DFT results

Task: estimate the DFT-PBEsol result for the AgCoCu (11-20) surface (P3m1, no. 156) (film thickness 5.3 Å) (remark: not the ground state).
Answer: workfunction 4.41 eV

Q: What does DFT-PBE give for the AsNb6P5 (010) surface (Imm2, no. 44) (film thickness 15.0 Å)?
A: The workfunction is 4.72 eV.

When NNb (phase not stated) is measured, the work function is 3.92 eV.
Q: What does r2SCAN+D3(BJ) give for the δ′-NNb (11-20) surface (P63/mmc, no. 194) (film thickness 9.0 Å)?
A: The workfunction is 3.86 eV.

Q: What does MS2 give for a (10-10) film of Zn (thickness of about 11 Å, with substitution of the outermost Zn by Pb)?
A: The workfunction is 3.73 eV.